DFT results

With r2SCAN, with independent particles, we obtain for cubic MnNi$_7$ (Fm$\bar{3}$m) an imaginary refractive index k of the film at 193 nm of 1.89 and an index of refraction of the film at 193 nm of 0.95. Calculations on B20 CoGe with r2SCAN, with independent particles yield an imaginary refractive index k of the film at 193 nm of 3.10 and an index of refraction of the film at 193 nm of 2.09. With r2SCAN, with independent particles, we obtain for orthorhombic Ba$_2$Zn$_3$Si (Fmmm) an imaginary refractive index k of the film at 193 nm of 1.69 and an index of refraction of the film at 193 nm of 0.91. With r2SCAN+rVV10 with the gap of HSE06, with independent particles, we obtain for Bi3Se4Br (C2/m) an imaginary refractive index k of the film at 193 nm of 2.00 and an index of refraction of the film at 193 nm of 0.88. Calculations on hexagonal TbMgIn (P$\bar{6}$2m) with r2SCAN, with independent particles yield an imaginary refractive index k of the film at 193 nm of 2.06 and an index of refraction of the film at 193 nm of 0.85. Calculations on orthorhombic Sc$_3$SbTe$_2$ (Immm) with r2SCAN+rVV10, with independent particles yield an imaginary refractive index k of the film at 193 nm of 1.85 and an index of refraction of the film at 193 nm of 1.95. Calculations on HgTl2In (Cmmm) with r2SCAN, with independent particles yield an imaginary refractive index k of the film at 193 nm of 1.52, an index of refraction of the film at 193 nm of 0.46 and a thickness giving an optical density (OD) of 3 at a wavelength of 193 nm of 78 nm. With r2SCAN with the gap of HSE06, with independent particles, we obtain for Gd2SiO5 (P21/c) an imaginary refractive index k of the film at 193 nm of 0.00 and an index of refraction of the film at 193 nm of 2.20.